θ-Al2O3 (space group C2/m), N on O's site next to a vacancy of Al, charge 0, spin 1, on the Al site with 4 O at a mean 1.77 Å and the O site with 3 Al at a mean 1.83 Å, about Cs symmetry by DD-PBE0 on HSE06 geometries → summed spin population Σρ(Al) 0.05 electrons, summed spin population Σρ(N) 1.43 electrons, summed spin population Σρ(O) 0.51 electrons